DFT results

PBEsol+DMFT at 600 K with a fixed double counting predicts that Co2NbSn in Fm-3m (double counting: fixed, kelvin: 600) has a magnetic-ion contribution to the states at the poorer edge of the DMFT gap (0 if there is no gap or a wide band sets it) of 0.0 %. PBEsol+DMFT at 600 K with a fixed double counting predicts that GaSb2V5 in I4/mcm, #140 (double counting: fixed, kelvin: 600) has a magnetic-ion contribution to the states at the poorer edge of the DMFT gap (0 if there is no gap or a wide band sets it) of 0.0 %. PBEsol+DMFT at 600 K with a fixed double counting predicts that SrFe4Sb12 in Im-3 has a magnetic-ion contribution to the states at the poorer edge of the DMFT gap (0 if there is no gap or a wide band sets it) of 0.0 %. PBEsol+DMFT at 600 K with U = 6 eV and a fixed double counting predicts that NiAs-type titanium monoantimonide (u: 6.0, double counting: fixed, kelvin: 600) has a magnetic-ion contribution to the states at the poorer edge of the DMFT gap (0 if there is no gap or a wide band sets it) of 0.0 %.